DFT results

Q: What does RPBE give for H diffusion along the Σ17 (410)[001] symmetric tilt grain boundary in fcc Cu (remark: the same calculation in r2SCAN missed its lab check)?
A: The E_seg relative to the most stable bulk Cu site (negative = bound) is -0.22 eV.